{"compound": "ilmenite-type MgO3Sn", "method": "rigid-ion Morse (force field)", "G_VRH [GPa]": 68.89, "VRH-averaged elastic modulus E [GPa]": 179.2, "elastic constant C11 [GPa]": 286.4, "elastic constant C12 [GPa]": 115.7, "elastic constant C13 [GPa]": 84.25, "elastic constant C33 [GPa]": 225.7}
{"compound": "Ge3Si7", "space_group": "Imm2", "method": "optB88-vdW", "G_VRH [GPa]": 59.38, "VRH-averaged elastic modulus E [GPa]": 142.1}
{"compound": "monoclinic Fe3Ni4Pd4Pt", "space_group": "#6", "method": "SevenNet-0 (machine-learned potential)", "G_VRH [GPa]": 48.15, "VRH-averaged elastic modulus E [GPa]": 130.5, "Poisson's ratio (Voigt–Reuss–Hill average)": 0.355}
{"compound": "trigonal Cd6SSe5", "space_group": "#157", "method": "PET-OMAD-S (machine-learned potential)", "G_VRH [GPa]": 14.52, "VRH-averaged elastic modulus E [GPa]": 39.90, "ΔE_mix vs. P63mc CdSe and P63mc CdS [meV/atom]": 1.555, "Poisson's ratio (Voigt–Reuss–Hill average)": 0.374, "longitudinal sound velocity vl (polycrystalline) [km s⁻¹]": 3.608, "polycrystalline shear wave velocity [km s⁻¹]": 1.620}